[r²SCAN+rVV10] Ba3TaAs3O (space group Pnma): computed least direct gap with spin-orbit coupling = 1.33 eV
[HSE06 hybrid DFT] Li2V6O13 (lithium vanadium oxide) (space group No. 12): sizes of the largest moments within atomic spheres (V) = 0.95 μB
[r²SCAN+U] Sr3LaFe4O12 (strontium lanthanum iron oxide) (space group No. 229): absorption of a small sphere in water (400 to 700 nm) = 11 μm²/μm³, absorption of a small sphere in water (700 to 1350 nm) = 20 μm²/μm³
[r²SCAN+U] BaNiP2O8 (space group No. 12): elastic constant (C11) = 129 GPa, elastic constant (C12) = 50.9 GPa, elastic constant (C13) = 26.9 GPa, elastic constant (C22) = 245 GPa, elastic constant (C23) = 65.0 GPa, elastic constant (C33) = 138 GPa
[r²SCAN+rVV10] ScTe3 (space group P21/m): absorption of a small sphere in water (400 to 700 nm) = 14 μm²/μm³, absorption of a small sphere in water (700 to 1350 nm) = 7.8 μm²/μm³
[r2SCAN meta-GGA] Mg-Rh-In compound MgRhIn4 (space group No. 140): states at the Fermi level per eV per atom of its element (Rh 4d) = 0.40, states at the Fermi level per eV per atom of its element (In 5s) = 0.095, states at the Fermi level per eV per atom of its element (In 5p) = 0.39
[r2SCAN meta-GGA] Ba4ZrOs3O12 (barium zirconium osmium oxide) (space group No. 166): energy above hull = 25 meV/atom, cohesive energy = 5.99 eV/atom, density = 8.18 g/cm³, formation energy with spin-orbit coupling = -2.372 eV/atom
[r2SCAN meta-GGA] Sc2InS4 (space group Fd-3m): wavelength (dip in reflectance) = 600 nm, reflectance (dip in reflectance) = 12 %